Computed values

Compound; Symmetry; System; Method; Remark; Result
Zr3Ge3N8; C2; +1% biaxial strain in the (100) plane; r2SCAN; -; "directionally averaged hole effective mass (harmonic mean) 1.044 m₀; total energy per atom referenced to zero strain 1.247 meV atom⁻¹; half-trace of the in-plane stress tensor (compression negative) 1.639 GPa"
VBi2AsO8; I-4, tetragonal; +1.6% equibiaxial strain in (110), other strain components zero; PBEsol; doubtful; directionally averaged hole effective mass (harmonic mean) 1.200 m₀
Al2ZnS2Se2; Cmm2, orthorhombic; -; LDA; doubtful; directionally averaged hole effective mass (harmonic mean) 0.603 m₀
Sc2SeTe2; -; 2D form, uniaxial strain εyy = +2.4%, y in-plane and ⊥ shortest lattice vector; PBEsol; -; "directionally averaged hole effective mass (harmonic mean) 0.173 m₀; total energy per atom referenced to zero strain 3.335 meV atom⁻¹; uniaxial stress (tension positive) 1.642 N/m"